crystal	system	method	Wiberg bond index of the Mo–N bond to the leaving group	charge of the central Mo in Knizia's intrinsic atomic orbital scheme [e]	IAO charge on the leaving N [e]
the first intermediate in the aqueous cleavage of the Mo-N bond of MoO2(OH)-NHMoO2OH (a cluster model of the oxidised surface of a nitride of Mo) by H2O2 (keeping its O-O bond)	3 further explicit waters, etchant at 1 mol/L, a path on which the metal first binds the new group; at this point: with the bond whole and a new group other than water on the metal	ωB97M-V/SMD//B3LYP-D4	0.42	1.85	-0.94